First-principles data

[r2SCAN meta-GGA] amorphous W71Al29 (remark: a learned potential made the glass): gravimetric density = 14.42 g/cc, mean coordination number = 12.4, bond length (mean) = 2.831 Å, formation energy = 0.240 eV/atom
[r2SCAN with HSE06's shift] glassy Ge–S (33 at.% Ge and 67 at.% S) (remark: a learned potential made the glass): n (λ = 1550 nm) = 2.076
[r2SCAN+rVV10] amorphous Zr37Ta31La24Si8 oxide (remark: a learned potential made the glass): gravimetric density = 6.260 g/cc, E-modulus = 105 GPa, average cation CN = 6.21, bond length (mean) = 2.170 Å, formation energy = -3.45 eV/atom
[r2SCAN meta-GGA] glassy Zr–Ti–Mg–N (46 at.% Zr, 20 at.% Ti, 15 at.% Mg and 19 at.% N) (remark: a learned potential made the glass): gravimetric density = 5.229 g/cc, mean coordination number = 11.2, bond length (mean) = 2.953 Å, formation energy = -0.530 eV/atom
[HSE06 hybrid DFT] amorphous Al56Si44 oxynitride with 34% N (remark: a learned potential made the glass): computed electronic gap counting tail states = 4.31 eV
[r2SCAN with HSE06's shift] glassy Sr0.37Al0.33Si0.3Ox (remark: a learned potential made the glass): computed Tauc gap energy E_T = 5.63 eV, n (λ = 633 nm) = 1.629
[r2SCAN+rVV10] glassy In–As–Se (8 at.% In, 49 at.% As and 43 at.% Se) (remark: a learned potential made the glass): gravimetric density = 4.765 g/cc, E-modulus = 20.4 GPa, mean coordination number = 2.78, bond length (mean) = 2.507 Å, formation energy = -0.0868 eV/atom
[r2SCAN+rVV10] amorphous Hf66Zr34 oxide (remark: a learned potential made the glass): gravimetric density = 8.012 g/cc, E-modulus = 139 GPa, average cation CN = 6.36, bond length (mean) = 2.109 Å, formation energy = -3.69 eV/atom
[r2SCAN+rVV10] amorphous Ge8Se92 (remark: a learned potential made the glass): gravimetric density = 4.194 g/cc, E-modulus = 11.9 GPa, mean coordination number = 2.16, bond length (mean) = 2.365 Å, formation energy = 0.0184 eV/atom
[r2SCAN with HSE06's shift] amorphous Hf77Mg23 oxynitride with 5% N (remark: a learned potential made the glass): computed Tauc gap energy E_T = 4.80 eV, n (λ = 633 nm) = 2.055
[r2SCAN meta-GGA] glassy Zr0.54Hf0.23Mg0.23Ox (remark: a learned potential made the glass): static relative permittivity ε_r = 19.7
[r2SCAN+rVV10] glassy Al0.3Zn0.29In0.24Si0.17Ox (remark: a learned potential made the glass): gravimetric density = 4.514 g/cc, E-modulus = 98.8 GPa, average cation CN = 4.54, bond length (mean) = 1.923 Å, formation energy = -2.40 eV/atom
[r2SCAN with HSE06's shift] glassy Sn0.54In0.17Zn0.17Ga0.12Ox (remark: a learned potential made the glass): n (λ = 633 nm) = 2.081
[r2SCAN meta-GGA] melt-quenched amorphous Zr–Y (51 at.% Zr and 49 at.% Y) (remark: a learned potential made the glass): gravimetric density = 5.360 g/cc, mean coordination number = 12.0, bond length (mean) = 3.381 Å, formation energy = 0.173 eV/atom
[r2SCAN with HSE06's shift] glassy Si0.582N0.418:H (21 at.% H, density 2.543 g/cm³) (remark: a learned potential made the glass; this method failed a lab check: refractive index): n (λ = 633 nm) = 2.602
[r2SCAN with HSE06's shift] amorphous Si54H46 at 1.848 g/cm³ (remark: a learned potential made the glass; this method failed a lab check: refractive index): n (λ = 633 nm) = 2.967
[r2SCAN with HSE06's shift] glassy Ta0.71Zr0.23Si0.06Ox (remark: a learned potential made the glass): computed Tauc gap energy E_T = 4.70 eV, n (λ = 633 nm) = 2.094
[r2SCAN with HSE06's shift] glassy Hf-Ba-Si-Zr-O-N (cation ratio Hf:Ba:Si:Zr = 50:24:18:8, N/(N+O) = 0.22) (remark: a learned potential made the glass): computed Tauc gap energy E_T = 4.03 eV, n (λ = 633 nm) = 2.043
[r2SCAN+rVV10] glassy ZrNbTaOx (Zr:Nb:Ta = 78:13:9) (remark: a learned potential made the glass): gravimetric density = 5.728 g/cc, E-modulus = 134 GPa, average cation CN = 6.58, bond length (mean) = 2.110 Å, formation energy = -3.49 eV/atom
[r2SCAN+rVV10] glassy Si-Y-O-N (cation ratio Si:Y = 77:23, N/(N+O) = 0.34) (remark: a learned potential made the glass): gravimetric density = 3.373 g/cc, E-modulus = 128 GPa, average cation CN = 4.57, bond length (mean) = 1.899 Å, formation energy = -2.45 eV/atom
[r2SCAN+rVV10] glassy AlTaOx (Al:Ta = 76:24) (remark: a learned potential made the glass): gravimetric density = 4.848 g/cc, E-modulus = 142 GPa, average cation CN = 4.88, bond length (mean) = 1.858 Å, formation energy = -3.16 eV/atom
[r2SCAN+rVV10] amorphous Si61B32Zn7 oxide (remark: a learned potential made the glass): gravimetric density = 2.266 g/cc, E-modulus = 42.0 GPa, average cation CN = 3.66, bond length (mean) = 1.574 Å, formation energy = -2.75 eV/atom
[r2SCAN meta-GGA] glassy Si–C–O–H (38 at.% Si, 36 at.% C, 6 at.% O and 20 at.% H, density 2.075 g/cm³) (remark: a learned potential made the glass): static relative permittivity ε_r = 8.30
[r2SCAN with HSE06's shift] glassy As–S (18 at.% As and 82 at.% S) (remark: a learned potential made the glass): n (λ = 1550 nm) = 2.216
[r2SCAN with HSE06's shift] glassy Sn0.5Hf0.28Ga0.22Ox (remark: a learned potential made the glass): computed Tauc gap energy E_T = 3.27 eV, n (λ = 633 nm) = 2.048
[r2SCAN+rVV10] glassy Al0.69Li0.24Si0.07Ox (remark: a learned potential made the glass): gravimetric density = 2.793 g/cc, E-modulus = 120 GPa, average cation CN = 4.22, bond length (mean) = 1.824 Å, formation energy = -3.06 eV/atom
[r2SCAN with HSE06's shift] glassy Ge–As–Te–S (42 at.% Ge, 22 at.% As, 9 at.% Te and 27 at.% S) (remark: a learned potential made the glass): n (λ = 1550 nm) = 3.641
[r2SCAN meta-GGA] amorphous In70Sn30 oxide (remark: a learned potential made the glass): static relative permittivity ε_r = 15.2
[r2SCAN+rVV10] glassy Ge–As–Se (46 at.% Ge, 16 at.% As and 38 at.% Se) (remark: a learned potential made the glass): gravimetric density = 4.798 g/cc, E-modulus = 35.9 GPa, mean coordination number = 3.10, bond length (mean) = 2.470 Å, formation energy = -0.0554 eV/atom
[r2SCAN with HSE06's shift] glassy La0.3Si0.15Te0.55Ox (remark: a learned potential made the glass): computed Tauc gap energy E_T = 4.04 eV, n (λ = 633 nm) = 2.008
[r2SCAN with HSE06's shift] glassy Si0.53Y0.25Ti0.22Ox (remark: a learned potential made the glass): computed Tauc gap energy E_T = 4.64 eV, n (λ = 633 nm) = 1.788
[r2SCAN with HSE06's shift] glassy Si–S (23 at.% Si and 77 at.% S) (remark: a learned potential made the glass): n (λ = 1550 nm) = 1.853